Calculated properties

[HSEsol] AgAlGeSe4 (I-4) (remark: doubtful): reciprocal of the direction-averaged inverse hole effective mass = 1.183 m_0
[MACE-MPA-0+D3(BJ) (machine-learned potential)] HfTiSnS6 (R-3), R-3 configuration, 0% heteroatomic pairs (remark: doubtful: it relaxed to a cell whose proportions differ from the given one's by over 8%): energy relative to the ordered R3 structure = 13.46 meV per atom
[PBEsol] Ta2MoO8 (Cmmm): V/N = 13.8 Å³ per atom
[HISS] Ba2Cu4Sn3Bi (P-4m2): V/N = 24.3 Å³ per atom
[PET-OMat-S (machine-learned potential)] Ta2Pd4Cu3 (C2/m): V/N = 14.6 Å³ per atom
[r²SCAN] SrPbHf2O6 (Imm2): V/N = 13.7 Å³ per atom
[PET-OMat-S (machine-learned potential)] TiNi6Pb (P4/mmm): bulk elastic modulus = 162 GPa
[rVV10] TiSnS2Se2 (C2/m), +1.6% biaxial strain parallel to (100): near-Fermi-level density of states (DOS, window half-width ≈ 0.2 eV) = 0.301 states/eV per atom, energy relative to the unstrained structure = 3.988 meV per atom, mean in-plane stress σ∥ (positive = tensile) = 1.634 GPa